## cubic BaF6Sn (Fm-3m, no. 225), -0.8% biaxial strain in the (111) plane
HSE06 results
electron effective mass: 0.68 m_e

## rhombohedral sulfur, (0001) in-plane biaxial strain of +0.75%
PBEsol+D3 results
electron effective mass: 1.29 m_e

## trigonal Ag$_{3}$NiCo$_{2}$ (P3m1)
MACE-MPA-0 (machine-learned potential) results
elastic constant C44: 29.87 GPa
Poisson's ratio (Hill average): 0.347
longitudinal speed of sound in a polycrystal: 4.360 km/s
transverse speed of sound in a polycrystal: 2.109 km/s
elastic Debye temperature: 288.2 K

## SrCaS2O8 (R-3), -1.6% uniaxial strain along [0001]
PBEsol results
electron effective mass: 0.49 m_e